- an O vacancy with added N near the interface of amorphous SiO2 on amorphous InGaZnO4 (model 2), 5.7 Å into the amorphous SiO2 from interface 1: HISS (remark: one site in one model; shallow levels aren't counted) lowest-formation-energy charge state with the Fermi level at the valence band edge of amorphous InGaZnO4 1 e, stable charge state at the CBM of amorphous InGaZnO4 -1 e
- near-interfacial V_O defect with one H atom added, a-Al2O3 on a-InGaZnO4, 0.2 Å into the amorphous InGaZnO4 from interface 1: HSE06 (remark: one site in one model; shallow levels aren't counted; the passivant doesn't stay bonded at the defect; its depth differs with its charge) lowest-formation-energy charge state with the Fermi level at the valence band edge of amorphous InGaZnO4 3 e, stable charge state at the CBM of amorphous InGaZnO4 1 e